DFT results

With DFT-r2SCAN, we obtain for tetragonal Ti<sub>2</sub>NiZnC<sub>2</sub> (space group P4mm, No. 99) an atomic volume of 11 Å^3/atom.
Calculations on VWNi4 (space group Pmmm) with DFT-r2SCAN yield a computed E<sub>g</sub> of 0.0 eV.
With DFT-HSE06, we obtain for orthorhombic KY<sub>2</sub>CuSe<sub>4</sub> (space group Cmcm, No. 63) a formation energy per atom of -1.7 eV/atom.
With the RPA on formation and cohesion (on PBEsol's orbitals), we obtain for Ti2TcAl (space group P4/mmm) a cohesive energy E<sub>coh</sub> from ACFDT-RPA of 5.21 eV/atom.
Calculations on tetragonal YbIF (space group P4/nmm, No. 129) with DFT-PBE yield a computed direct gap E<sub>g</sub>^dir of 0.69 eV.
When Cu2HgSnTe4 (tetragonal, I-42m) is measured, the density is 6.66 g/cm³ (directly measured density). Calculations on Cu2HgSnTe4 (space group I-4) with DFT-r2SCAN yield a D<sub>calc</sub> of 6.57 g/cc, a signed distance to the hull of all other phases (positive above) of 3 meV/atom, an E<sub>coh</sub> of 2.76 eV/atom and a Fermi-level density of states of 0.034 per eV per atom.
With DFT-PBE, we obtain for orthorhombic ScFe<sub>6</sub>Ga<sub>6</sub> (space group Immm, No. 71) a D<sub>calc</sub> of 7.34 g/cc, an E<sub>coh</sub> of 4.11 eV/atom and a Fermi-level density of states of 0.58 per eV per atom.
With r2SCAN+rVV10, we obtain for NaRuBrF5 (space group P-1) a net magnetic moment μ of 0.0 μ_B/atom.
With DFT-r2SCAN, we obtain for tetragonal GdGaAl<sub>3</sub> (space group I4mm, No. 107) an atomic volume of 19 Å^3/atom.
Calculations on tetragonal Cs<sub>2</sub>AgPdCl<sub>5</sub> (space group P4/mmm, No. 123) with DFT-HSE06 yield a computed E<sub>g</sub> of 1.5 eV.
Calculations on rhombohedral Ba<sub>3</sub>Ir<sub>2</sub>O<sub>9</sub> (space group R-3m, No. 166) with r2SCAN+rVV10 yield a D<sub>calc</sub> of 8.11 g/cc and an E<sub>coh</sub> of 5.36 eV/atom.
With r2SCAN+U, we obtain for triclinic Ag<sub>3</sub>Fe<sub>2</sub>O<sub>5</sub> (space group P-1, No. 2) an atomic volume of 13 Å^3/atom.